Simulation summary

1. Ru (0001), bare, reaction Hf(MeCp)2Me(OMe) → C14H19HfO* + H* (by C-H scission; Hf(MeCp)2Me(OMe) = methoxo(methyl)bis(methylcyclopentadienyl)hafnium) at a full inhibitor layer of butylphosphonic acid (bound by BuPO3H2 → PC4H10O3* + ½ H2; 5.7 per nm²), 1.57 nm² supercell, gas pressure 10 Pa: transition-state theory on rev-vdW-DF2//r²SCAN+rVV10 (remark: not checked against measurements; a surface atom is drawn up, over an unknown barrier; from a constrained structure, not a true saddle; the final products' energy is unknown; the reference layer relaxed to a lower form; with estimated vibrations) log10 of the net rate per site in s⁻¹, ignoring competing reactions (150 °C) -91.4, log10 of the net rate per site in s⁻¹, ignoring competing reactions (250 °C) -74.8, log10 of the net rate per site in s⁻¹, ignoring competing reactions (350 °C) -63.5